PdAu2Bi in P4/mmm by r2SCAN → plasma frequency ω_p 6.15 eV, √⟨v_F²⟩ 9.00 ×10⁵ m/s, ρ_0 × λ 12.2 ×10⁻¹⁶ Ω m², smallest intraband plasma frequency 5.65 eV, maximum plasma energy ħω_p 7.05 eV, ρ_0λ along the best axis 9.46 ×10⁻¹⁶ Ω m²
Ca2BiPtO6 in P2_1/c, #14 by r2SCAN → plasma frequency ω_p 0.45 eV, √⟨v_F²⟩ 1.38 ×10⁵ m/s, ρ_0 × λ 361 ×10⁻¹⁶ Ω m², smallest intraband plasma frequency 0.37 eV, maximum plasma energy ħω_p 0.50 eV, ρ_0λ along the best axis 293 ×10⁻¹⁶ Ω m²
GdNi5 in P6/mmm, #191 by r2SCAN → plasma frequency ω_p 4.35 eV, √⟨v_F²⟩ 3.70 ×10⁵ m/s, ρ_0 × λ 10.9 ×10⁻¹⁶ Ω m², smallest intraband plasma frequency 4.13 eV, maximum plasma energy ħω_p 4.76 eV, ρ_0λ along the best axis 8.80 ×10⁻¹⁶ Ω m²
BaInIrO6 in P312, #149 by r2SCAN → plasma frequency ω_p 0.78 eV, √⟨v_F²⟩ 0.81 ×10⁵ m/s, ρ_0 × λ 71.6 ×10⁻¹⁶ Ω m², smallest intraband plasma frequency 0.64 eV, maximum plasma energy ħω_p 0.85 eV, ρ_0λ along the best axis 64.8 ×10⁻¹⁶ Ω m²
La6SnGe2Te3 in C2/m, #12 by r2SCAN+rVV10 → plasma frequency ω_p 1.07 eV, √⟨v_F²⟩ 3.71 ×10⁵ m/s, ρ_0 × λ 171 ×10⁻¹⁶ Ω m², smallest intraband plasma frequency 1.00 eV, maximum plasma energy ħω_p 1.17 eV, ρ_0λ along the best axis 152 ×10⁻¹⁶ Ω m²
ZrFeP in Pnma by r2SCAN → plasma frequency ω_p 1.97 eV, √⟨v_F²⟩ 2.33 ×10⁵ m/s, ρ_0 × λ 32.0 ×10⁻¹⁶ Ω m², smallest intraband plasma frequency 1.78 eV, maximum plasma energy ħω_p 2.06 eV, ρ_0λ along the best axis 29.5 ×10⁻¹⁶ Ω m²
Hf5ZrRu6 in Cmmm, #65 by r2SCAN → plasma frequency ω_p 4.01 eV, √⟨v_F²⟩ 7.58 ×10⁵ m/s, ρ_0 × λ 24.0 ×10⁻¹⁶ Ω m², smallest intraband plasma frequency 3.92 eV, maximum plasma energy ħω_p 4.08 eV, ρ_0λ along the best axis 23.4 ×10⁻¹⁶ Ω m²
YSc3Rh2 in Pmc2_1, #26 by r2SCAN → plasma frequency ω_p 1.96 eV, √⟨v_F²⟩ 1.84 ×10⁵ m/s, ρ_0 × λ 25.5 ×10⁻¹⁶ Ω m², smallest intraband plasma frequency 1.75 eV, maximum plasma energy ħω_p 2.15 eV, ρ_0λ along the best axis 21.6 ×10⁻¹⁶ Ω m²